{"formula": "ordered Ga₀.₇₅Al₀.₂₅P", "sg": "P4̄3m", "case": "Fe dopant on an Al site (FeAl), chemically ordered alloy, growth conditions giving the lowest formation energy, Δμ(Fe) = -0.09 eV, Δμ(Al) = -0.69 eV with respect to elemental Fe and Al", "xc": "r2SCAN with HSE06 band edges", "remark": "the defect may not keep this charge in a larger cell; an unsure finite-size correction; not checked against measurements", "formation energy with Fermi level at valence band top (charge -3) [eV]": 7.61}
{"formula": "polar orthorhombic HfO₂ (space group Pca2_1) with 6.25% of the cations replaced by La and 6.25% by Ta", "case": "(001)-oriented film at 0% epitaxial strain, biaxial, one Hf₂₈La₂Ta₂O₆₄ special quasirandom structure, uniform switching through the t-phase", "xc": "HSE06 on r2SCAN+rVV10 geometries", "remark": "not checked against measurements; the tetragonal structure is distorted", "switching barrier [meV per formula unit]": 51.8}
{"formula": "reaction ZrCp2Cl2* → ZrCp2Cl* + Cl* on Al-terminated D023-ZrAl3(110)", "xc": "harmonic transition-state theory on optB88-vdW//rev-vdW-DF2", "remark": "the same calculation in rev-vdW-DF2 missed its lab check on barriers; the barrier may be too low, as DFT didn't follow the whole path", "log10 of the forward rate constant in s⁻¹ (200 °C)": 7.3, "log10 of the forward rate constant in s⁻¹ (300 °C)": 8.1, "log10 of the forward rate constant in s⁻¹ (400 °C)": 8.6, "log10 of the backward rate constant in s⁻¹ (300 °C, per site at unit coverages)": 3.7, "log10 of the reaction probability per collision from the gas (300 °C)": -0.4}
{"formula": "hydroxylated hexagonal La2O3(0001), with 10.0 OH per nm²", "case": "reaction O-H* + O-Zr(C5H5)(NMe2)2* → (O)2Zr(C5H5)(NMe2)* + HNMe2 (later ligand exchange; following O-H* + ZrCp(NMe2)3 → O-Zr(C5H5)(NMe2)2* + HNMe2; the grafted Zr is bonded to one O and one OH of the surface), 1.20 nm² cell", "xc": "r2SCAN+rVV10", "remark": "not checked against measurements", "reaction energy (to the separated products, at the best site found) [eV]": -0.08}
{"formula": "InAlP2 (P-4m2) with Zn on 3.12% of the Al sites (3.4×10²⁰ cm⁻³)", "case": "ordered alloy, periodic array of neutral dopants, at the undoped r2SCAN lattice, site symmetry -42m", "xc": "r2SCAN meta-GGA", "remark": "not checked against measurements", "mean nearest-neighbor distance of Zn [Å]": 2.392, "displacement of Zn from the lattice site [Å]": 0.00, "mean nearest-neighbor distance of the replaced atom in the undoped host [Å]": 2.389}
{"formula": "perovskite CaTiO₃ with 1 In and 1 Nb both substituting for Ti per 8 formula units", "case": "most stable configuration found, fully relaxed, P1 symmetry, pseudocubic a ≤ b ≤ c, clamped single-domain values at 0 K", "xc": "r2SCAN+rVV10 with PBEsol's Born charges and ε∞", "remark": "this method missed its lab check; seems to include a switch that may be irreversible; the cell is polar, so this may be a frozen ferroelectric's response; r2SCAN+rVV10 overestimates undoped CaTiO3's permittivity", "permittivity between fields of ±1 MV/cm (along a)": 156, "polarization induced by 1 MV/cm (along a, in the stiffer sense) [μC/cm²]": 10.58, "energy density stored at 1 MV/cm (along a, in the stiffer sense) [J/cm³]": 4.43, "polarization induced by 1 MV/cm (along a, in the softer sense) [μC/cm²]": 16.86, "energy density stored at 1 MV/cm (along a, in the softer sense) [J/cm³]": 5.81}
{"formula": "glassy CaMgSi₂O₆", "case": "reaction Mg-O + NH3 → Mg-NH2 + H-O of one molecule with one Mg-O bond, at one 2.1 Å bond picked for a low transition state, with the attacked Mg bonded to 5 O, and the leaving O to 1 Si, 2 Mg and 1 Ca at angles of 94°, 96° and 163° to the bond", "xc": "r2SCAN on r2SCAN+rVV10 geometries", "remark": "not checked against measurements; a learned potential made the glass; other bonds change too; the search is unsure in glasses with a metal", "energy of the molecule beside the bond before it reacts (relative to the free gas and the empty glass) [eV]": -0.20}
{"formula": "tellurobismuthite (Bi₂Te₃)", "case": "Zn interstitial (Znᵢ)", "xc": "HSE06 hybrid DFT", "distance from the Zn atom to its nearest neighbour, Te (charge +2) [Å]": 2.59}
{"formula": "gaseous GaMe2(OSiMe3)", "case": "name: dimethyl(trimethylsiloxo)gallium", "xc": "binary-encounter-Bethe (BEB) theory on G0W0 levels//ωB97X-D3(BJ)", "remark": "not checked against measurements", "electron energy at the peak of the ionization cross section [eV]": 74}
{"formula": "single Nb atom adsorbed at the B step edge (triangular microfacet) of Ir(111)", "xc": "transition-state theory on RPBE with r2SCAN+rVV10's prefactor", "remark": "the same calculation in r2SCAN+rVV10 missed its lab check on barriers", "rate per path of hopping on the terrace (25 °C) [s⁻¹]": 47000, "rate per path of hopping on the terrace (100 °C) [s⁻¹]": 1.7e+06, "rate per path of hopping on the terrace (250 °C) [s⁻¹]": 1.1e+08, "rate per path of hopping on the terrace (400 °C) [s⁻¹]": 1.1e+09}
{"formula": "α-cristobalite SiO2(101) with 4.9 single silanols per nm²", "case": "reaction O-Fe(iPr-amd)* + HCOOH → O-Fe(O2CH)* + HiPr-amd (co-reactant's ligand exchange; following O-H* + Fe(iPr-amd)2 → O-Fe(iPr-amd)* + HiPr-amd; the grafted Fe is bonded to one O and one OH of the surface; iPr-amd = N,N'-diisopropylacetamidinato), 1.63 nm² cell", "xc": "RPBE//r2SCAN+rVV10", "remark": "not checked against measurements", "adsorption energy before reaction (negative if bound) [eV]": -0.19, "reaction energy (from the separated reactants to the separated products) [eV]": -0.68, "reaction energy (from the separated reactants to the separated products, at the best site found) [eV]": -0.78, "reaction energy (from the separated reactants to the adsorbed products, before desorption) [eV]": -0.60, "desorption energy of the gaseous product [eV]": -0.08}
{"formula": "the 180° domain wall on (010) in polar orthorhombic (Pca21) Hf0.857Y0.071Nb0.071O2", "case": "with the tetragonal pattern reversed and the polar layers in register, which is locally Pbca, one random arrangement of 168 sites", "xc": "r2SCAN+rVV10", "mean bond length of Hf (inside a domain) [Å]": 2.146, "mean bond length of Y (inside a domain) [Å]": 2.274, "mean bond length of Nb (inside a domain) [Å]": 2.074, "mean bond length of Hf (at the wall) [Å]": 2.144}
{"formula": "gaseous GeOCl", "case": "name: chlorooxogermanium", "xc": "G0W0@ωB97X-D3(BJ)//ωB97X-D3(BJ)", "remark": "not checked against measurements", "binding energy of occupied level 13 (counted from the highest, with levels of like energy grouped) [eV]": 29.4}
{"formula": "aqueous cleavage of the Si-N bond of Si(NH₂)F₂-N(SiH₃)₂ (a cluster model of silicon nitride) by the HO₂⁻ anion with its O-O bond intact", "case": "3 added explicit waters, c(etchant) = 1 mol/L, along the associative path", "xc": "ωB97M-V/SMD//B3LYP-D4", "remark": "this method missed its lab check", "electronic energy of the reactant complex relative to the separated reactants [kJ/mol]": -31.2, "electronic energy of the first intermediate relative to the separated reactants (adduct) [kJ/mol]": -108.2, "electronic energy of the second transition state relative to the separated reactants (2 H transfers) [kJ/mol]": -62.2, "electronic energy of the second intermediate relative to the separated reactants (adduct) [kJ/mol]": -80.9, "electronic energy of the third intermediate relative to the separated reactants (adduct) [kJ/mol]": -76.2, "electronic energy of the fourth transition state relative to the separated reactants (2 H transfers) [kJ/mol]": -72.5}
{"formula": "ordered Ga₀.₂₅Al₀.₇₅P", "sg": "P4̄3m", "case": "B dopant on a Ga site (BGa), chemically ordered alloy, growth conditions giving the lowest formation energy, Δμ(B) = -0.26 eV, Δμ(Ga) = -0.35 eV with respect to elemental B and Ga", "xc": "r2SCAN with HSE06 band edges", "remark": "not checked against measurements", "formation energy with Fermi level at valence band top (charge 0) [eV]": 1.45, "formation energy with Fermi level in mid gap [eV]": 1.45}
{"formula": "interstitial H near the interface of SiO₂ on the polar faces of Al₀.₂₅Ga₀.₇₅N", "case": "Al₀.₂₅Ga₀.₇₅N(0001) metal face/a-SiO₂ interface 1, 3.6 Å into the SiO₂, coordinated to 1 O at q = +1, to 1 Si at q = -1", "xc": "r2SCAN meta-GGA", "remark": "one site in one model; one charge is only metastable; the defect moves or rebonds away from this site; not converged with the cell's size; its depth differs with its charge; the same calculation in HSE06 missed its lab check", "transition level above valence band of Al0.25Ga0.75N (+1/0) [eV]": 3.74}
{"formula": "gaseous TiCp(NMe2)3", "case": "name: (cyclopentadienyl)tris(dimethylamido)titanium", "xc": "binary-encounter-Bethe (BEB) theory on G0W0 levels//ωB97X-D3(BJ)", "remark": "not checked against measurements", "total electron-impact ionization cross section at 8 eV [Å²]": 0.188, "total electron-impact ionization cross section at 10 eV [Å²]": 1.71, "total electron-impact ionization cross section at 12 eV [Å²]": 3.76, "total electron-impact ionization cross section at 15 eV [Å²]": 8.23, "total electron-impact ionization cross section at 20 eV [Å²]": 17.7, "total electron-impact ionization cross section at 30 eV [Å²]": 31.2}
{"formula": "a Ga dangling bond (backed by three N) near the interface of SiO2 on the polar faces of GaN", "case": "0.7 Å into the GaN from interface 1, the Ga face, (0001), of GaN against SiO2, total charge 0, reaction: among the atoms of Ga-F + H2O, a step that breaks Ga-O, Ga-F and O-H and forms Ga-O, Ga-O and F-H", "xc": "r2SCAN+rVV10", "remark": "one path at one site in one model; a more direct path may be much lower; an end point may not be fully relaxed; may include a change elsewhere in the stack; the path dips below its end; not checked against measurements", "reverse barrier [eV]": 0.07}
{"formula": "reaction SiN(CH3)2* + H* → HN(CH3)2* + Si* on Si-terminated ZrSi2(021) (axes c < a < b)", "xc": "optB88-vdW//rev-vdW-DF2", "remark": "the same calculation in rev-vdW-DF2 missed its lab check; the saddle is only one stage's, and another may be higher; DFT didn't follow the whole path", "activation barrier from the separately adsorbed reactants [eV]": 1.74}
{"formula": "S-segregated Ru(0001)/3C-SiC(111) coincidence interface, Si-terminated", "case": "1 solute per 0.76 nm², 4:3 surface unit cell match, twist angle 30°, SiC strain 1.4% and 1.4%", "xc": "r2SCAN meta-GGA", "remark": "not checked against measurements; an idealized interface, with no sites tried inside the SiC", "free-surface segregation energy from a substitutional site in bulk Ru (negative if bound) (solute on the Ru fracture surface) [eV]": -4.81}
{"formula": "Fe at the Σ5 (310)[001] symmetric tilt grain boundary in fcc Cu", "case": "substituting for Cu 2.1 Å from the boundary plane, one solute atom per 0.81 nm²", "xc": "r2SCAN meta-GGA", "remark": "this method missed its lab check", "segregation energy from a substitutional site in bulk Cu (negative if bound) [eV]": -0.07}
{"formula": "gaseous AlMe2(PH3)", "case": "name: dimethyl(phosphine)aluminium", "xc": "binary-encounter-Bethe (BEB) theory on G0W0 levels//ωB97X-D3(BJ)", "remark": "not checked against measurements", "electron-impact ionization rate coefficient (Maxwellian electrons, kT = 2 eV) [m³/s]": 1.7e-15, "electron-impact ionization rate coefficient (Maxwellian electrons, kT = 3 eV) [m³/s]": 7.8e-15, "electron-impact ionization rate coefficient (Maxwellian electrons, kT = 5 eV) [m³/s]": 3.5e-14, "electron-impact ionization rate coefficient (Maxwellian electrons, kT = 10 eV) [m³/s]": 1.4e-13}
{"formula": "glassy As₂Se₃", "case": "reaction Se-Se + H2 → Se-H + H-Se of one molecule with one Se-Se bond, single Se–Se bond (2.37 Å) chosen for a low TS energy, attacked Se with 1 Se and 1 As neighbours, leaving Se with 1 Se and 1 As neighbours at an angle of 86° to the bond", "xc": "r2SCAN+rVV10", "remark": "this method missed its lab check on reaction energies; a learned potential made the glass", "free energy of reaction (each gas at 1 bar, 25 °C) [eV]": 0.48, "free energy of reaction (each gas at 1 bar, 400 °C) [eV]": 0.93, "free energy of reaction (each gas at 1 bar, 900 °C) [eV]": 1.53}
{"formula": "COH* → OH* + C* on Al-terminated NiAl(100)", "xc": "rev-vdW-DF2", "remark": "the saddle has no imaginary mode on a rigid slab", "C-O distance in the transition state (breaking bond) [Å]": 1.63, "net Bader charge on the adsorbate in the transition state [e]": -2.15, "zero-point correction to the forward barrier [eV]": -0.01}